Computed values

InAlGa2O6 (R3) by DFT (LDA) (remark: doubtful: it includes the strain energy of another functional's geometry) => ΔE_mix vs. R-3 GaAlO3 and R-3 GaInO3 22.52 meV per atom